ωB97M-V//ωB97X-D3(BJ) predicts that gaseous HfCp2(OMe) (name: bis(cyclopentadienyl)(methoxo)hafnium) (remark: more diffuse functions might bind the anion more; the ion is at best metastable) has a proportion of Hf 5d character in the extra electron's orbital in the optimised anion structure of 58 %, a proportion of C 2p character in the extra electron's orbital in the optimised anion structure of 22 %, a proportion of Hf 6s character in the extra electron's orbital in the optimised anion structure of 14 %, a proportion of the added electron's orbital lying outside the occupied shells of the free atoms at the optimized anion geometry of 4 % and a root-mean-square (RMS) radius of the orbital occupied by the extra electron in the geometry-optimized anion of 2.2 Å.

ωB97M-V//ωB97X-D3(BJ) predicts that gaseous Hf(NMe2)4 (name: tetrakis(dimethylamido)hafnium (TDMAH)) (remark: the ion is at best metastable) has a proportion of Hf 5d character in the extra electron's orbital in the optimised anion structure of 48 %, a proportion of Hf 6s character in the extra electron's orbital in the optimised anion structure of 23 %, a proportion of N 2p character in the extra electron's orbital in the optimised anion structure of 4 %, a proportion of the added electron's orbital lying outside the occupied shells of the free atoms at the optimized anion geometry of 15 % and a root-mean-square (RMS) radius of the orbital occupied by the extra electron in the geometry-optimized anion of 2.3 Å.

ωB97M-V//ωB97X-D3(BJ) gives gaseous Hf(OEt)4 (name: tetraethoxohafnium) (remark: the ion is at best metastable) a proportion of Hf 5d character in the extra electron's orbital in the optimised anion structure of 48 %, a proportion of Hf 6s character in the extra electron's orbital in the optimised anion structure of 34 %, a proportion of O 2p character in the extra electron's orbital in the optimised anion structure of 5 %, a proportion of the added electron's orbital lying outside the occupied shells of the free atoms at the optimized anion geometry of 9 % and a root-mean-square (RMS) radius of the orbital occupied by the extra electron in the geometry-optimized anion of 2.0 Å.

ωB97M-V//ωB97X-D3(BJ) predicts that gaseous Hf(NEtMe)3 (name: tris(ethylmethylamido)hafnium) (remark: more diffuse functions might bind the anion more) has a proportion of Hf 5d character in the extra electron's orbital in the optimised anion structure of 50 %, a proportion of Hf 6s character in the extra electron's orbital in the optimised anion structure of 35 %, a proportion of the added electron's orbital lying outside the occupied shells of the free atoms at the optimized anion geometry of 7 % and a root-mean-square (RMS) radius of the orbital occupied by the extra electron in the geometry-optimized anion of 2.5 Å.